First-principles data

## dried amorphous SiO2 surface with strained, exposed Si and a free OH density of 1.4 nm⁻², S atom (bonded to H and C, and to Si of the surface) of intact adsorbed EtSH, 0.69 nm⁻² coverage
PBEsol ΔSCF on r²SCAN+rVV10 geometries results
remark: its lab check passed, but had no case like this; one small patch, and a learned potential made the glass; the surface is metastable, as it has a lower form; at best metastable, as a reacted form is lower
S 2p3/2 core-level binding energy (CLBE, from the surface's pre-adsorption vacuum level, aligned to one measured peak): 170.84 eV